First-principles data

With r²SCAN+rVV10, we obtain for the band of the rock of CH3 bonded to Si (the highest in wavenumber of 3 such; 2 modes per cell) at the reacting site after the step O-H* + SiMe3(OEt) → O-SiMe2(OEt)* + CH4 on α-cristobalite SiO2(101) with 4.9 single silanols per nm² (1.6 nm² cell) (remark: not checked against measurements; the product may have lower forms) an infrared intensity (per cell, field normal to the surface) of 21 km/mol.